{"compound": "La4OSSe4", "space_group": "Amm2", "method": "HSE", "remark": "doubtful: it includes the strain energy of another functional's geometry", "mixing enthalpy with respect to Cmcm La2SSe2 and Cmcm La2OSe2 [meV per atom]": -20.73}
{"compound": "Al2Ca2Ga", "space_group": "C2/m", "method": "HSE", "remark": "doubtful: it includes the strain energy of another functional's geometry", "formation enthalpy [eV/atom]": -0.4}
{"compound": "HfSeTe", "space_group": "F-43m", "method": "HISS", "calculated VBM–CBM gap [eV]": 0.6}
{"compound": "UOs2Si2", "space_group": "Fmmm", "system": "Bi substituting for Si, 1 in 16", "method": "r²SCAN", "density of states within about 0.4 eV of the Fermi energy [states/eV per atom]": 0.580, "spin polarization near EF [%]": 1.78, "net spin magnetisation per cell [Bohr magnetons]": 0.127, "largest on-site spin moment [Bohr magnetons]": 2.212}
{"compound": "GeO8SiSr4", "space_group": "Cmmm", "method": "AM05", "effective mass of electrons [m0]": 0.44}
{"compound": "MgSSe3Zn3(010) surface", "space_group": "Cm", "system": "6.0 Å thin film", "method": "r²SCAN", "electron affinity χ [eV]": 3.2}
{"compound": "BRh2", "space_group": "Pnma", "method": "r2SCAN+D3(BJ)", "formation enthalpy [eV/atom]": -0.2}
{"compound": "MoS4Te2W2", "space_group": "Cm", "system": "two-dimensional crystal, 2 ML", "method": "HSE12s", "calculated minimum direct band gap [eV]": 0.868}
{"compound": "Ga3VZn3", "space_group": "R-3m", "method": "r²SCAN", "density of states within about 0.4 eV of the Fermi energy [states/eV per atom]": 0.273}
{"compound": "Pb2S2SnTe(10-10) surface", "space_group": "P-3m1", "system": "11.1 Å thin film", "method": "r²SCAN", "remark": "doubtful: the cell's symmetry or starting geometry may have kept it from a lower structure", "electron affinity χ [eV]": 3.9}
{"compound": "La2LuScO6", "space_group": "P-6m2", "system": "(11-20) surface, 3.8 Å film", "method": "r²SCAN", "surface energy [J/m²]": 1.0}
{"compound": "VZn7", "space_group": "Fm-3m", "method": "HSE", "remark": "doubtful: a missing or small moment may come from starting with too little spin, or none", "density of states within about 0.4 eV of the Fermi energy [states/eV per atom]": 0.250}